Compound  Space group  Functional  Result
V6FeAl  Amm2  r2SCAN+SOC  Fe orbital moment for magnetization along the b axis 0.033 μ_B; Fe orbital moment for magnetization along the a axis 0.035 μ_B
Co2RuIr2  P-3m1, No. 164  r2SCAN+SOC  Ir orbital moment for magnetization along the c axis 0.002 μ_B; Ir orbital moment for magnetization along the a axis 0.005 μ_B
CaY2Co  P4/mmm, No. 123  r2SCAN+SOC  Y orbital moment for magnetization along the c axis -0.007 μ_B; Y orbital moment for magnetization along the a axis -0.007 μ_B
MoMn2B4  Immm, No. 71  r2SCAN+SOC  Mn orbital moment for magnetization along the a axis 0.017 μ_B; Mn orbital moment for magnetization along the b axis 0.020 μ_B
VPd14Al  P4/mmm, No. 123  r2SCAN+SOC  V orbital moment for magnetization along the a axis 0.012 μ_B
NiRhCu4  P4/mmm  r2SCAN+SOC  Ni orbital moment for magnetization along the c axis 0.017 μ_B; Ni orbital moment for magnetization along the a axis 0.014 μ_B; Rh orbital moment for magnetization along the a axis 0.065 μ_B
TiMnCoGa  Pmmm, No. 47  r2SCAN+SOC  Mn orbital moment for magnetization along the c axis 0.018 μ_B; Mn orbital moment for magnetization along the a axis 0.016 μ_B
CaCrIrO6  P-31c, No. 163  r2SCAN+SOC  Cr orbital moment for magnetization along [0.10 0 1] -0.047 μ_B; Ir orbital moment for magnetization along [0.10 0 1] -0.005 μ_B; O orbital moment for magnetization along [0.10 0 1] 0.012 μ_B; orbital moment μL of Ir with magnetisation parallel to [120] 0.034 μ_B
In2VCl2F2  C2/m  r2SCAN+SOC  V orbital moment for magnetization along [1 −0.06 −0.94] -0.023 μ_B; V orbital moment for magnetization along [0.56 0.03 1] -0.025 μ_B
L10 FePd  -  r2SCAN+SOC  Fe orbital moment for magnetization along the c axis 0.064 μ_B; Pd orbital moment for magnetization along the c axis 0.032 μ_B; Fe orbital moment for magnetization along the a axis 0.056 μ_B; Pd orbital moment for magnetization along the a axis 0.034 μ_B
FeCo2ZnC  C2/m  r2SCAN+SOC  Fe orbital moment for magnetization along [0.44 0 1] 0.060 μ_B; Co orbital moment for magnetization along [0.44 0 1] 0.054 μ_B; Fe orbital moment for magnetization along [1 0 −0.81] 0.048 μ_B; Co orbital moment for magnetization along [1 0 −0.81] 0.058 μ_B
Mn2IrTe6  P-31m, No. 162  r2SCAN+SOC  Mn orbital moment for magnetization along the c axis 0.053 μ_B; Ir orbital moment for magnetization along the c axis 0.003 μ_B; Te orbital moment for magnetization along the c axis 0.032 μ_B; orbital moment μL of Te with magnetisation parallel to [1 −1 0] 0.030 μ_B